DFT results

* CrCo5Ga4 [P4/mmm]: GGA-PBEsol elastic modulus C13 185.8 GPa, elastic modulus C33 239.2 GPa, elastic modulus C44 130.2 GPa, largest atomic spin magnetic moment 1.427 Bohr magnetons, ν (Hill average) 0.327, longitudinal sound velocity vl (polycrystalline) 5.863 km s⁻¹
* BaSrAgBi [F-43m], (110) surface, 8.6 Å film: r²SCAN CBM depth below vacuum 2.71 eV
* Zr3MoAl2N2 [P3m1]: PET-OMat-S (machine-learned potential) cell volume per atom 15.7 Å3/atom
* TaNb2SiC4 [P3m1], neutral Ta vacancy, 32-atom cell: DFT-LDA N(E) within ~0.4 eV of EF 0.399 states/eV per atom
* Mn4Ir2Co4NiPdGa4 [I-42m]: r²SCAN density 10.47 g/cc, nearest-neighbor distance averaged over all atoms 2.514 angstrom, a-axis lattice constant 5.901 angstrom, unit cell dimension c 11.70 angstrom, mean interatomic distance between nickel and its 8 nearest neighbouring atoms 2.490 angstrom, mean interatomic distance between palladium and its 8 nearest neighbouring atoms 2.583 angstrom
* Cs2K2HgSb2 [R-3m], (11-20) surface, 15.2 Å film: TM calculated band gap 0.54 eV
* K3TaSeTe3 [R3m], neutral Ta-on-Te antisite defect (Ta_Te), 32-atom host supercell, chemical potentials taken from the elemental phases: r²SCAN ΔEf 7.59 eV
* RbLiH2BrCl3 [P1]: GGA-PBEsol cell volume per atom 23.4 Å3/atom
* NbWCr2 [P4/mmm], neutral Nb-site vacancy (V_Nb), 32-atom host supercell: r²SCAN mean radial displacement of the defect's first coordination shell (positive outward) -0.035 angstrom, maximum change in position of a host atom 0.055 angstrom
* (010)-oriented CaIrO4 surface [P2_1/c], slab thickness = 5.1 Å: GGA-PBEsol CBM depth below vacuum 5.31 eV
* Zr5Te4 [I4/m], substitutional Y impurity at the Zr site (Y_Zr) (12-fold site), 1 of 15 replaced: r²SCAN a-axis lattice constant 10.94 angstrom, unit cell dimension c 3.873 angstrom, average distance from the impurity site to the 12 nearest atoms 3.212 angstrom, relative variation of the volume per atom 1.229 %
* SrNiSn2 [P21/m]: HSE calculated band gap 0.00 eV
* Ta2MoSi2 [P4/mbm]: r²SCAN a-axis lattice constant 6.548 angstrom, unit cell dimension c 3.540 angstrom, density 11.24 g/cc, nearest-neighbor distance averaged over all atoms 2.506 angstrom, smallest interatomic separation 2.414 angstrom
* Zr6N [C2/m], substitutional P impurity at the N site (P_N), 1 of 4 replaced: r²SCAN energy of substitution 2.10 eV
* ScZrRuIr [F-43m], substitutional Nb impurity at the Sc site (Nb_Sc), 1 of 8 replaced: GGA-PBEsol N(E) within ~0.4 eV of EF 0.554 states/eV per atom
* ZnMoF6 [C2/m], free-standing 2D crystal, 1 monolayer: r²SCAN ionization potential 6.58 eV